DFT results

crystal & case & theory & result \\
\hline
product complex of the gas-phase abstraction Ir(Me-amd)(CO)2 + O → Ir(CH3NC(CH3)NCH2)(CO)2 + OH & triplet; Me-amd: N,N'-dimethylacetamidinate & ωB97X-D3(BJ) & interatomic distance R(C-H) for the bond cleaved during the reaction 4.32 Å; MBO of the C–H bond that breaks in the reaction 0.00; oxygen–hydrogen distance for the bond that the reaction forms 0.96 Å; O-H Mayer bond order (bond formed by the reaction) 0.97 \\
the transition state of the gas-phase oxidative addition Ir(Me-amd)(CO) + CH4 → IrH(Me-amd)(CH3)(CO) & singlet path, step 2 of 2; Me-amd: N,N'-dimethylacetamidinate & ωB97X-D3(BJ) & interatomic distance R(C-H) for the bond cleaved during the reaction 1.40 Å; MBO of the C–H bond that breaks in the reaction 0.44; iridium–carbon distance for the bond that the reaction forms 2.19 Å; Ir-C Mayer bond order (bond formed by the reaction) 0.60; iridium–hydrogen distance for the bond that the reaction forms 1.61 Å; Ir-H Mayer bond order (bond formed by the reaction) 0.62 \\
the transition state of the gas-phase abstraction Al(CH3CH(CH3)O)(CH3)2 + CF3 → Al(CH3CH(CH3)O)(CH2)(CH3) + CHF3 & doublet path & ωB97X-D3(BJ) & C-H distance (breaking bond) 1.29 Å; Mayer bond order of the breaking C–H bond 0.61; C···H separation in the nascent bond 1.42 Å; Mayer bond order (MBO) of the C–H bond being formed 0.42 \\
bimolecular gas-phase abstraction step O + Ta(CH$_3$O)$_5$ → Ta(CH$_3$O)$_4$(HCHO) + OH & - & ωB97X-D3(BJ) & distance between the C and H atoms of the reacting bond in the first reactant 1.10 Å; Mayer bond order in reactant 1 of the C–H bond involved in the reaction 0.96; first reactant's Hirshfeld charge on tantalum 0.87 e; partial charge on the reacting carbon atom of the first reactant (Hirshfeld) -0.03 e \\
the gas-phase abstraction Ga(C2H5)3 + CF3 → Ga(CH3CH)(C2H5)2 + CHF3 & - & ωB97X-D3(BJ) & distance between the C and H atoms of the reacting bond in the first reactant 1.11 Å; Mayer bond order in reactant 1 of the C–H bond involved in the reaction 0.92; first reactant's Hirshfeld charge on gallium 0.50 e; partial charge on the reacting carbon atom of the first reactant (Hirshfeld) -0.23 e \\
reactant complex of the gas-phase abstraction Mo((CH3)3CN)2(N(CH3)2)2 + OH → Mo(CH3C(CH2)(CH3)N)((CH3)3CN)(N(CH3)2)2 + H2O & in the doublet electronic state & ωB97X-D3(BJ) & interatomic distance R(C-H) for the bond cleaved during the reaction 1.10 Å; MBO of the C–H bond that breaks in the reaction 0.96; oxygen–hydrogen distance for the bond that the reaction forms 3.59 Å; O-H Mayer bond order (bond formed by the reaction) 0.00 \\
the reactant complex of the gas-phase abstraction Pt(CH3)3Cp + Cl → Pt(CH2)(CH3)2Cp + HCl & doublet & ωB97X-D3(BJ) & interatomic distance R(C-H) for the bond cleaved during the reaction 1.10 Å; MBO of the C–H bond that breaks in the reaction 0.95; chlorine–hydrogen distance for the bond that the reaction forms 2.90 Å; Cl-H Mayer bond order (bond formed by the reaction) 0.00 \\
gas-phase abstraction Rh(acac)3 + CH3 → Rh(CH3C(O)CHC(CH2)O)(acac)2 + CH4 & acac: acetylacetonate & ωB97X-D3(BJ) & distance between the C and H atoms of the reacting bond in the first reactant 1.10 Å; Mayer bond order in reactant 1 of the C–H bond involved in the reaction 0.96; first reactant's Hirshfeld charge on rhodium 0.56 e; partial charge on the reacting carbon atom of the first reactant (Hirshfeld) -0.11 e \\